With HSE06 + spin-orbit coupling, we obtain for conduction-band electrons in ordered Sn0.75Ge0.25O2 (Immm) a Seebeck coefficient S at T = 300 K and doping concentration 1e+18 cm⁻³ of -308 uV/K, a Seebeck coefficient S at T = 300 K and doping concentration 1e+19 cm⁻³ of -131 uV/K and a Seebeck coefficient S at T = 300 K and doping concentration 1e+20 cm⁻³ of -34 uV/K.
Calculations on conduction-band electrons in Sr2P4O12·6H2O (P-1) with HSE06 + spin-orbit coupling yield a Seebeck coefficient S at T = 300 K and doping concentration 1e+18 cm⁻³ of -406 uV/K, a Seebeck coefficient S at T = 300 K and doping concentration 1e+19 cm⁻³ of -215 uV/K and a Seebeck coefficient S at T = 300 K and doping concentration 1e+20 cm⁻³ of -70 uV/K.
With HSE06 + spin-orbit coupling, we obtain for conduction-band electrons in TlPt2S3 (P-3m1) a Seebeck coefficient S at T = 300 K and doping concentration 1e+18 cm⁻³ of -592 uV/K, a Seebeck coefficient S at T = 300 K and doping concentration 1e+19 cm⁻³ of -395 uV/K, a Seebeck coefficient S at T = 300 K and doping concentration 1e+20 cm⁻³ of -205 uV/K and a Seebeck coefficient S at T = 300 K and doping concentration 1e+21 cm⁻³ of -62 uV/K.
Calculations on p-type conduction in CaZnSn (P6_3mc) with r²SCAN + spin-orbit coupling (remark: The undoped crystal's own electrons and holes change the coefficient by 10 μV/K or more up to 10²⁰ per cm³ at 300 K, up to 10²⁰ at 600 K and up to 10²⁰ at 900 K, and the second set's often at heavier doping and lower temperature too. Those values, of which some even have their sign reversed, hang on the overlap, and on giving electrons and holes the same relaxation time. r2SCAN can close a real gap) yield a Seebeck coefficient S at T = 300 K and doping concentration 1e+18 cm⁻³ of -17 uV/K, a Seebeck coefficient S at T = 300 K and doping concentration 1e+19 cm⁻³ of -16 uV/K, a Seebeck coefficient S at T = 300 K and doping concentration 1e+20 cm⁻³ of -14 uV/K and a Seebeck coefficient S at T = 300 K and doping concentration 1e+21 cm⁻³ of 16 uV/K.
With r²SCAN + spin-orbit coupling, we obtain for electrons in Bi2(SO4)3 (C2/c) (remark: The electrons are so heavy that they may hop rather than move in bands, which the calculation assumes) a Seebeck coefficient S at T = 300 K and doping concentration 1e+18 cm⁻³ of -708 uV/K, a Seebeck coefficient S at T = 300 K and doping concentration 1e+19 cm⁻³ of -509 uV/K, a Seebeck coefficient S at T = 300 K and doping concentration 1e+20 cm⁻³ of -311 uV/K and a Seebeck coefficient S at T = 300 K and doping concentration 1e+21 cm⁻³ of -118 uV/K.
With r²SCAN + spin-orbit coupling, we obtain for p-type conduction in BeZnSi2As4 (I-4) a Seebeck coefficient S at T = 300 K and doping concentration 1e+18 cm⁻³ of 464 uV/K, a Seebeck coefficient S at T = 300 K and doping concentration 1e+19 cm⁻³ of 272 uV/K, a Seebeck coefficient S at T = 300 K and doping concentration 1e+20 cm⁻³ of 119 uV/K and a Seebeck coefficient S at T = 300 K and doping concentration 1e+21 cm⁻³ of 43 uV/K.
Calculations on holes in K3ErV2O8 (P-3m1) with r²SCAN + spin-orbit coupling yield a Seebeck coefficient S at T = 300 K and doping concentration 1e+18 cm⁻³ of 762 uV/K, a Seebeck coefficient S at T = 300 K and doping concentration 1e+19 cm⁻³ of 564 uV/K, a Seebeck coefficient S at T = 300 K and doping concentration 1e+20 cm⁻³ of 366 uV/K and a Seebeck coefficient S at T = 300 K and doping concentration 1e+21 cm⁻³ of 173 uV/K.
Calculations on p-type conduction in CaAl2As2O7 (R32) with r²SCAN + spin-orbit coupling (remark: The holes are so heavy that they may hop rather than move in bands, which the calculation assumes) yield a Seebeck coefficient S at T = 300 K and doping concentration 1e+18 cm⁻³ of 821 uV/K, a Seebeck coefficient S at T = 300 K and doping concentration 1e+19 cm⁻³ of 622 uV/K, a Seebeck coefficient S at T = 300 K and doping concentration 1e+20 cm⁻³ of 424 uV/K and a Seebeck coefficient S at T = 300 K and doping concentration 1e+21 cm⁻³ of 227 uV/K.